DFT results

Formula & Symmetry & Theory & Result \\
\hline
trigonal WMo$_{3}$Te$_{4}$Se$_{4}$ & P3m1 & r²SCAN+rVV10 & formation energy per atom -0.5 eV/atom \\
trigonal RbSrVBr$_{6}$ & P$\bar{3}$1c & r²SCAN+U+rVV10 & V magnetic moment 1.86 μ_B \\
monoclinic Na$_{2}$Cr$_{2}$TiTe$_{6}$ & C2/m & r²SCAN+rVV10 & Cr 3d electron count per atom (filled states) 4.8; barycentre of the filled part of the Cr 3d band referenced to the Fermi energy -2.59 eV; Ti 3d electron count per atom (filled states) 2.7; barycentre of the filled part of the Ti 3d band referenced to the Fermi energy -2.81 eV; Te 5s electron count per atom (filled states) 1.8; barycentre of the filled part of the Te 5s band referenced to the Fermi energy -11.43 eV \\
monoclinic Li$_{4}$MnSbO$_{6}$ & C2 & r²SCAN+U & avg. spin mag. moment per Mn (own + induced) 4 μ_B \\
monoclinic Rb$_{3}$TlTh$_{2}$S$_{6}$ & C2/m & r²SCAN+rVV10 shifted to the HSE06 gap & refractive index extrapolated to infinite wavelength 2.23; electronic part of the relative permittivity (ε$_{el}$) 4.99; index of refraction at 589 nm 2.37; birefringence Δn at long wavelengths 0.172; 589 nm birefringence 0.241; E$_{onset}$ (direct absorption, α = 1/μm) 3.00 eV \\
monoclinic Mg$_{2}$Pd$_{4}$Sn$_{3}$ & C2/m & r2SCAN & D(E$_{F}$) 0.34 per eV per atom \\
orthorhombic Y$_{6}$Ir$_{5}$Ag & Immm & r2SCAN & ⟨V$_{Bader}$⟩(Y) 14.1 Å^3; ⟨V$_{Bader}$⟩(Ir) 27.5 Å^3; ⟨V$_{Bader}$⟩(Ag) 23.0 Å^3 \\
rhombohedral RbRhS$_{2}$ & R$\bar{3}$m & r2SCAN & conduction-band effective mass 0.45 m0 \\
tetragonal CoRuZnGa & I$\bar{4}$m2 & r2SCAN & formation energy per atom -0.1 eV/atom \\
monoclinic C$_{10}$H$_{8}$Er$_{2}$N$_{4}$O$_{14}$S & C2/c & r²SCAN+rVV10 & V$_{zz}$ at the S nucleus -1.27 ×10²¹ V/m²; (V$_{xx}$ − V$_{yy}$)/V$_{zz}$ at the S site 0.40; S NQCC (absolute value) 2.13 MHz; frequency of the uppermost S NQR line 1.09 MHz \\
tetragonal ScZr$_{2}$In & P4/mmm & r2SCAN & V$_{zz}$ at the Sc nucleus -1.22 ×10²¹ V/m²; (V$_{xx}$ − V$_{yy}$)/V$_{zz}$ at the Sc site 0.00; Sc NQCC (absolute value) 6.51 MHz; frequency of the uppermost Sc NQR line 1.40 MHz; V$_{zz}$ at the Zr nucleus -0.94 ×10²¹ V/m²; (V$_{xx}$ − V$_{yy}$)/V$_{zz}$ at the Zr site 0.81 \\
orthorhombic Ca$_{3}$Mn$_{2}$O$_{7}$ & Cmcm & r²SCAN+U & electron density-of-states effective mass 1.5 m0; conduction-band effective DOS at 300 K 4.8e+19 per cm³; energy separation to the next conduction band of the same spin 0.00 eV; hole effective mass m$_{h}$* 4.7 m0; hole DOS mass m$_{dh}$ 7.0 m0; valence band effective density of states N$_{v}$ at 300 K 4.6e+20 per cm³ \\
orthorhombic LiPbClF$_{2}$ & Cmcm & r2SCAN & convex hull distance ΔE$_{hull}$ 63 meV per atom; cohesive energy per atom 3.92 eV/atom; ρ$_{calc}$ 5.41 g/cm^3; formation enthalpy with spin-orbit coupling -2.353 eV/atom \\
orthorhombic Y$_{4}$SnCSb & Cmcm & r2SCAN & Y 4d electron count per atom (filled states) 2.0; Sn 5s electron count per atom (filled states) 1.4; barycentre of the filled part of the Sn 5s band referenced to the Fermi energy -7.70 eV; Sn 5p electron count per atom (filled states) 3.3; barycentre of the filled part of the Sn 5p band referenced to the Fermi energy -2.19 eV; C 2p electron count per atom (filled states) 3.3 \\
6H-perovskite LiBa$_{3}$Ir$_{2}$O$_{9}$ & - & r2SCAN & basal-plane hole effective mass 4.9 m0; hole effective mass along the c axis 29 m0 \\
Ba2Pt3O8 & R-3m & HSE06 & computed smallest valence-to-conduction band separation at the same k-point 2.11 eV; computed fundamental gap including spin–orbit effects 2.07 eV; computed spin-orbit-corrected direct band-gap energy 2.21 eV \\